1. SrSnP (space group P4/nmm): DFT-PBEsol lattice constant a 4.320 Å, unit-cell parameter c 8.888 Å, theoretical density 4.750 g/cc, mean NN distance 2.644 Å; vs measured: a = 4.345, c = 8.942 Å (NbCrN type)
2. Ba$_2$Cu$_2$O$_3$ (space group C2/m): DFT-r2SCAN lattice constant a 13.34 Å, unit cell dimension b 4.073 Å, unit-cell parameter c 5.583 Å, theoretical density 5.054 g/cc, mean NN distance 1.991 Å, angle between the a and c axes of the conventional cell 103.1 degrees
3. TiAuZnSn (space group Pmmm): DFT-PBEsol bulk modulus K 124 GPa
4. Sr4O3F2 (space group C2/m): DD-RSH-CAM calculated bandgap energy 7.1 eV
5. ZrV3C4 (space group Pm-3m): DFT-HSE06 frequency of the lowest Γ-point optical mode (negative values denote imaginary frequencies) 188.4 cm⁻¹
6. In$_2$PbBr$_2$I$_2$ (space group C2/m), +2.4% (100) biaxial strain: DFT-r2SCAN frequency of the lowest Γ-point optical mode (negative values denote imaginary frequencies) 20.31 cm⁻¹, relative permittivity ε$_r$ (electronic contribution, averaged over directions) 5.767, polarization-averaged long-wavelength refractive index 2.401
7. Ba$_2$CdH$_6$ (space group Fm-3m): r2SCAN+D3(BJ) calculated minimum direct energy gap 2.139 eV
8. CsAg$_2$ScP$_2$O$_8$ (space group P-3m1): DFT-PBEsol Voigt–Reuss–Hill shear modulus 37.63 GPa, Hill Young's modulus E$_H$ 98.13 GPa, elastic stiffness constant C$_{11}$ 154.5 GPa, elastic stiffness constant C$_{12}$ 76.68 GPa, elastic stiffness constant C$_{13}$ 58.43 GPa